{"compound": "abstraction reaction SiBr4 + SiCl3 → SiBr3 + SiBrCl3 in the gas phase", "method": "transition-state theory with Eckart tunneling on PW6B95-D3(BJ)//ωB97X-D3(BJ)", "log10 of the rate constant in cm³ molecule⁻¹ s⁻¹ (100 °C, high-pressure limit)": -17.5, "log10 of the rate constant in cm³ molecule⁻¹ s⁻¹ (200 °C, high-pressure limit)": -16.8, "log10 of the rate constant in cm³ molecule⁻¹ s⁻¹ (300 °C, high-pressure limit)": -16.4, "log10 of the rate constant in cm³ molecule⁻¹ s⁻¹ (400 °C, high-pressure limit)": -16.1}
{"compound": "acetylacetone (enol) adsorbed on GaN(0001), with NH2 on three in four of the top Ga atoms and NH3 on the rest", "system": "coverage 0.95 per nm², intact", "method": "RPBE-D3//r²SCAN+rVV10", "remark": "not checked against measurements; the slab has an unscreened polarization field", "adsorption energy (negative if bound) [eV]": -0.57}
{"compound": "SiGe (F-43m) with Al on 3.12% of the Si sites (7.3×10²⁰ cm⁻³)", "system": "ordered alloy, periodic array of neutral dopants, at the undoped r2SCAN lattice, no spin-orbit coupling", "method": "LAK on r²SCAN geometries", "remark": "not checked against measurements", "number of free holes per dopant": 1}
{"compound": "the reaction CH2CNHCH2* → CH2CNHCH* + H* on Co(0001)", "method": "rev-vdW-DF2", "remark": "this method missed its lab check", "activation barrier from the adsorbed reactant [eV]": 0.41}
{"compound": "amorphous Al2O3 with 7.2 F per nm²", "system": "surface F atom (bonded to Al, and to Hf of the adsorbate; 0.2 Å below the adsorbate-free surface's top heavy atom) beside intact adsorbed HfCl4, coverage 0.90 per nm²", "method": "PBEsol ΔSCF on r²SCAN+rVV10 geometries", "remark": "its lab check passed, but had no case like this; one small patch, and a learned potential made the glass; the surface is metastable, as it has a lower form; at best metastable, as a reacted form is lower", "core-level F 1s binding energy (from the vacuum level of the adsorbate-free surface, calibrated to one measured line) [eV]": 692.49}
{"compound": "H-decorated O vacancy near the interface of amorphous Al2O3 on amorphous InGaZnO4", "system": "within non-crystalline InGaZnO4, 2.4 Å from interface no. 1", "method": "HSE06 hybrid DFT", "remark": "one site in one model; one charge is only metastable; the glass itself may hold the carrier; the passivant doesn't stay bonded at the defect; a nearby site is lower; a lower state of another sort isn't counted; includes a wider rearrangement of the stack; this method missed its lab check", "transition level above valence band of amorphous InGaZnO4 (+3/+1) [eV]": 2.73}
{"compound": "Cl-passivated Si(100)-2×1 with each dimer atom bonded to one Cl", "system": "reaction Mo(CO)6 → Mo(CO)5* + CO, supercell area 1.18 nm², p_gas = 10 Pa", "method": "transition-state theory on r²SCAN+rVV10", "remark": "this method missed its lab check on sticking probabilities", "Arrhenius activation energy of the reaction from the adsorbed state (250 °C) [eV]": 1.53, "log10 of the prefactor of the reaction from the adsorbed state in s⁻¹ (250 °C)": 13.5, "log10 of the rate constant of the reaction from the adsorbed state in s⁻¹ (250 °C)": -1.3, "log10 of the reverse rate constant in s⁻¹ (250 °C)": 7.9, "log10 of the reaction probability per collision (250 °C)": -15.5}
{"compound": "the gas-phase dissociative ionization e⁻ + In(C5Me5)Me2 → InMe2 + C5Me5⁺ + 2 e⁻", "method": "r²SCAN-D4//ωB97X-D3(BJ)", "remark": "not checked against measurements", "thermochemical threshold energy at 0 K [eV]": 8.68}